{"compound": "gas-phase ion-pair formation e⁻ + CF3COMe → CF3C(O)CH2⁺ (rearranged) + H⁻ + e⁻", "system": "parent molecule: 1,1,1-trifluoroacetone", "method": "CCSD(T)//ωB97X-D3(BJ)", "remark": "not checked against measurements", "0 K thermochemical limit for the reaction [eV]": 13.02}
{"compound": "gas-phase dissociative ionization e⁻ + In(iPr)3 → In(iPr)2⁺ + iPr + 2 e⁻", "method": "B2GP-PLYP-D3(BJ)//ωB97X-D3(BJ)", "remark": "not checked against measurements", "0 K thermochemical limit for the reaction [eV]": 7.69}
{"compound": "gas-phase dissociative ionization e⁻ + AsH2Et → AsH2 + C2H5⁺ + 2 e⁻", "method": "PBE0-D3(BJ)//ωB97X-D3(BJ)", "remark": "not checked against measurements", "0 K thermochemical limit for the reaction [eV]": 10.67}
{"compound": "gas-phase dissociative attachment (e + MgH(OH) → OH + MgH⁻)", "method": "B2GP-PLYP-D3(BJ)//ωB97X-D3(BJ)", "remark": "not checked against measurements", "0 K thermochemical limit for the reaction [eV]": 4.02}
{"compound": "I atom elimination from ScCl₂I upon gas-phase electron capture to leave the ScCl₂⁻ anion", "method": "ωB97M-V//ωB97X-D3(BJ)", "remark": "not checked against measurements", "0 K thermochemical limit for the reaction [eV]": 1.94}
{"compound": "gas-phase dissociative ionization e⁻ + SeH(OiPr) → SeH + OiPr⁺ (rearranged) + 2 e⁻", "method": "PBE0-D3(BJ)//ωB97X-D3(BJ)", "remark": "not checked against measurements", "0 K thermochemical limit for the reaction [eV]": 7.75}
{"compound": "gas-phase EI fragmentation pathway TaF₃(OH) + e⁻ → TaF₂(OH) + F⁺ + 2e⁻", "method": "PBE0-D3(BJ)//ωB97X-D3(BJ)", "remark": "not checked against measurements", "0 K thermochemical limit for the reaction [eV]": 23.18}
{"compound": "gas-phase dissociative electron attachment e⁻ + SbH2(OMe) → SbH(OMe) + H⁻", "method": "ωB97M-V//ωB97X-D3(BJ)", "remark": "not checked against measurements", "0 K thermochemical limit for the reaction [eV]": 1.96}
{"compound": "gas-phase EI fragmentation pathway WF₄Cl₂ + e⁻ → WF₃Cl₂ + F⁺ + 2e⁻", "method": "r²SCAN-D4//ωB97X-D3(BJ)", "remark": "not checked against measurements", "0 K thermochemical limit for the reaction [eV]": 22.28}
{"compound": "gas-phase dissociative ionization e⁻ + ZnCl(OtBu) → Zn(OtBu) + Cl⁺ + 2 e⁻", "method": "PBE0-D3(BJ)//ωB97X-D3(BJ)", "remark": "not checked against measurements", "0 K thermochemical limit for the reaction [eV]": 17.41}
{"compound": "gas-phase dissociative ionization e⁻ + RhCp(SMe2) → Rh(SMe2) + Cp⁺ + 2 e⁻", "method": "PBE0-D3(BJ)//ωB97X-D3(BJ)", "remark": "not checked against measurements; a ground state's spin is unsure", "0 K thermochemical limit for the reaction [eV]": 11.38}
{"compound": "gas-phase ion-pair formation e⁻ + GeH3(vinyl) → GeH2(vinyl)⁺ + H⁻ + e⁻", "method": "r²SCAN-D4//ωB97X-D3(BJ)", "remark": "not checked against measurements", "0 K thermochemical limit for the reaction [eV]": 9.95}
{"compound": "the gas-phase dissociative ionization e⁻ + SnCl4(NHMe2) → SnCl4⁺ + HNMe2 + 2 e⁻", "method": "ωB97M-V//ωB97X-D3(BJ)", "remark": "not checked against measurements", "0 K thermochemical limit for the reaction [eV]": 12.11}
{"compound": "reaction HSCH₂CH₂SH(g) + e⁻ → HSCHCH₂SH⁺(g, rearranged) + H⁻(g) + e⁻", "system": "parent molecule: 1,2-ethanedithiol", "method": "B2GP-PLYP-D3(BJ)//ωB97X-D3(BJ)", "remark": "not checked against measurements", "0 K thermochemical limit for the reaction [eV]": 10.23}
{"compound": "the gas-phase dissociative electron attachment e⁻ + SbO2Br → SbOBr⁻ + O", "method": "CCSD(T)//ωB97X-D3(BJ)", "remark": "not checked against measurements", "0 K thermochemical limit for the reaction [eV]": 0.39}
{"compound": "gas-phase dissociative electron attachment e⁻ + Al(EtCp) → Al⁻ + EtCp", "method": "ωB97M-V//ωB97X-D3(BJ)", "remark": "not checked against measurements", "0 K thermochemical limit for the reaction [eV]": 3.70}